DFT results

a-InGaZnO4 cooled at a rate of 270 × 10¹² K/s, Ga atom (bonded to 6 O at 1.89 to 2.16 Å), sample 8, generated by quenching, no defect introduced | r²SCAN with semicore states (remark: such values missed their lab check; a learned potential made the glass) | C_Q (e²qQ/h) of ⁷¹Ga: -7.6 MHz
Ga2O3 in the amorphous phase, Ga atom (bonded to 5 O at 1.89 to 2.04 Å) (the lower in coupling of 2 such), sample 3, generated by quenching, no defect introduced | LAK on r²SCAN geometries (remark: such values missed their lab check; a learned potential made the glass) | C_Q (e²qQ/h) of ⁷¹Ga: 17.0 MHz
amorphous Ga-Zn oxide (Ga:Zn = 1:1), Ga atom (bonded to 4 O; 3.95 Å from the defect) at an O vacancy holding one H (charge +1; as H on metal; the missing O was bonded to 2 Ga and 2 Zn; nearest metals Ga at 1.8 Å, Zn at 2.0 Å, Ga at 2.5 Å, Zn at 2.7 Å and Zn at 2.9 Å) | r2SCAN meta-GGA (remark: such values missed their lab check; a learned potential made the glass) | C_Q (e²qQ/h) of ⁷¹Ga: 19.4 MHz | quadrupolar asymmetry parameter ηQ: 0.52
a-In-Ga-O (cation ratio In:Ga = 1:1), Ga atom (bonded to 4 O at 1.81 to 1.89 Å) (the lower in coupling of 2 such), sample 2, generated by quenching, no defect introduced | r²SCAN with semicore states (remark: such values missed their lab check; a learned potential made the glass) | C_Q (e²qQ/h) of ⁷¹Ga: -28.1 MHz